Compound  Space group  System  Theory  Distance from the Fe atom to its nearest neighbour, As (charge +2) [Å]  Distance from the Fe atom to its nearest neighbour, As (charge +1) [Å]  Distance from the Fe atom to its nearest neighbour, As (charge 0) [Å]
InAl3As4  P-43m  interstitial Fe, an ordered alloy  HSE06  2.46  2.38  2.42